DFT results

At the r2SCAN + dilute-defect thermodynamics with r2SCAN vibrations level, a Nb antisite on the Si site (Nb_Si) in hexagonal NbSi2 [P6222] (remark: not checked against measurements) shows a lg cd at thermal equilibrium, 400 °C, stoichiometric material, cd per lattice site of -24.7, a log10 of the equilibrium defect site fraction (per lattice site) at 400 °C, 0.2 at.% Nb excess of -2.7 and a log10 of the equilibrium defect site fraction (per lattice site) at 400 °C, 0.2 at.% Si excess of -45.2.
At the RPBE + dilute-defect thermodynamics with r2SCAN vibrations level, a vacancy on the Al sublattice (V_Al) in tetragonal Al3Zr [I4/mmm] (site of multiplicity 4 and symmetry 4mm, D023 structure) (remark: the same calculation in r2SCAN missed its lab check on diffusion in compounds) shows a lg cd at thermal equilibrium, 400 °C, stoichiometric material, cd per lattice site of -10.7, a log10 of the equilibrium defect site fraction (per lattice site) at 400 °C, 0.2 at.% Al excess of -13.1 and a log10 of the equilibrium defect site fraction (per lattice site) at 400 °C, 0.2 at.% Zr excess of -8.7.